Computed values

Calculations on I1 Na1 O6 Pb2 (space group Fm-3m, no. 225) with r²SCAN + spin-orbit coupling yield a valence spin splitting of 0.00 meV, a valence spin splitting coefficient α of 0.00 eV Å, a conduction spin splitting of 0.00 meV and a conduction spin splitting coefficient α of 0.00 eV Å.